With r²SCAN+rVV10, we obtain for a 2D slab of monoclinic Hf$_{2}$TaS$_{2}$Se$_{4}$ in Cm (1L) a workfunction of 5.1 eV.
Calculations on monoclinic Cd$_{2}$Hg$_{3}$Se$_{2}$Te$_{3}$ in Cm with DFT (PBE) yield a bulk elastic modulus of 37 GPa.
Calculations on a neutral Rh-on-Pb antisite (6-fold site) in Rh3Pb2Se2 in R-3m (28-atom cell) with LAK yield a N(E) within ~0.4 eV of E$_{F}$ of 0.442 states/eV per atom.
With RPBE, we obtain for tetragonal Ni$_{2}$FePt in P4/mmm a calculated band gap E$_{g}$ of 0.0 eV.
With DFT (PBEsol), we obtain for a (1 1 0) slab of tetragonal LiSc in P4/mmm (12.5 Å thick) a N(E) within ~0.2 eV of E$_{F}$ of 1.440 states/eV per atom.
Calculations on monoclinic Hf$_{2}$ZrS$_{4}$Se$_{2}$ in Cm with r²SCAN+D3(BJ) yield a harmonic average of the effective mass of holes over crystal directions of 0.315 m_0 and a mixing energy relative to Hf$_{3}$S$_{4}$Se$_{2}$ and Zr$_{3}$S$_{4}$Se$_{2}$ in the C2/m structure of 1.441 meV/atom.
With DFT (PBEsol), we obtain for a (100) surface slab of calcium monosilicide (roughly 11 angstroms thick) a lattice parameter a of 3.864 Å, a b lattice parameter of 10.66 Å, a nearest-neighbor distance averaged over all atoms of 2.724 Å and a thickness between the outermost atoms of 9.002 Å.
Calculations on SrHfSb2 in R-3m with r2SCAN meta-GGA yield a lattice parameter a of 4.288 Å and a c of 22.66 Å.
With DFT (PBEsol), we obtain for La substituting for Zr in HfZrO4 in Pc (1 in 4) a calculated largest energy gap near the Fermi level of 3.878 eV and a calculated ε(lowest unoccupied) − ε(highest occupied) of 0.000 eV.
With DFT (PBE), we obtain for the (001) surface of TaW2 in Fmmm (20.2 Å film) a N(E) within ~0.2 eV of E$_{F}$ of 0.545 states/eV per atom.
With DFT (PBEsol), we obtain for a substitutional lead impurity at the indium site in zinc-blende indium(III) arsenide in F$\bar{4}$3m (sublattice concentration 1/16) a calculated ε(lowest unoccupied) − ε(highest occupied) of 0.000 eV.
Calculations on a (0 0 1) slab of cubic europium monosulfide in Fm$\bar{3}$m (5.7 Å thick) with DFT (PBE) yield a highest spin magnetic moment among all atomic sites of 6.793 Bohr magnetons.
With DFT (PBE), we obtain for a (0 1 0) slab of orthorhombic FeNiB$_{2}$ in Pmc2$_{1}$ (7.8 Å thick) (remark: doubtful: it includes the strain energy of another functional's geometry) a surface energy σ of 2.7 J/m2.
With DFT-LDA, we obtain for a (1 1 0) slab of zinc-blende silicon carbide (hydrogen-terminated film, 13.9 Å thick) (remark: doubtful: it includes the strain energy of another functional's geometry) an E$_{surf}$ with the bulk solid and H$_{2}$ molecules as reference states of -0.179 J/m2.
With r2SCAN meta-GGA, we obtain for monoclinic CdMgMoWO$_{8}$ in P2 (remark: doubtful: it includes the strain energy of another functional's geometry) a mixing energy relative to CdMgW$_{2}$O$_{8}$ and CdMgMo$_{2}$O$_{8}$ in the P2 structure of 2.125 meV/atom.
With r2SCAN meta-GGA, we obtain for a substitutional lead impurity at the cobalt site in tetragonal nickel cobalt sulfide in I4$_{1}$/amd (sublattice concentration 1/8) a substitutional energy of 2.5 eV.
Calculations on a (0 1 0) slab of MnP-type palladium monosilicide in Pnma (5.2 Å thick) with DFT (PBEsol) yield a nearest-neighbor distance averaged over all atoms of 2.385 Å, a film thickness t from the outermost nuclear positions of 3.159 Å and a minimum nearest-neighbour distance of 2.381 Å.
Calculations on neutral tin on the silicon site in orthorhombic ordered Sn$_{0.5}$Si$_{0.5}$O$_{2}$ in Cmmm (24-atom supercell at +1.5% (010) epitaxial strain ({110} in tetragonal indexing), pure-element chemical potentials) with DFT (PBE) (remark: doubtful: it includes the strain energy of another functional's geometry) yield a formation energy of 2.7 eV.
With WC, we obtain for neutral interstitial oxygen in hexagonal lithium antimonide (Sb-rich limit, 24-atom supercell) (remark: doubtful: it includes the strain energy of another functional's geometry) a formation energy of -2.4 eV.
Calculations on a (10$\bar{1}$1) slab of rhombohedral cobalt aluminide in R$\bar{3}$m (9.3 Å thick) with DFT (PBE) (remark: doubtful) yield a spin polarization near E$_{F}$ of -42.65 %.
Calculations on monoclinic Pt$_{4}$Pd in C2/m with EAM (force field) yield a bulk elastic modulus of 283 GPa.
Calculations on monoclinic HfSeS in Cm with r²SCAN+D3(BJ) yield a lattice parameter a of 6.374 Å, a b lattice parameter of 11.04 Å, a c of 6.079 Å, a ρ$_{calc}$ of 6.743 g/cc, a nearest-neighbor distance averaged over all atoms of 2.571 Å and a cell angle beta (conventional cell) of 90.72 °.
When Ba0.5Sr0.5TiO3 (alloy, Pm-3m) is measured, the optical gap is 3.05 eV (film, spin-coated at 5500 rpm on Si(100), annealed 850 C, reflectance Tauc plot). With HSE06 hybrid DFT, we obtain for orthorhombic BST50 in Pmm2 a calculated largest energy gap near the Fermi level of 3.446 eV and a calculated ε(lowest unoccupied) − ε(highest occupied) of 3.446 eV.
With DFT (PBEsol), we obtain for monoclinic GaAlO$_{3}$ a minimum nearest-neighbour distance of 1.836 Å.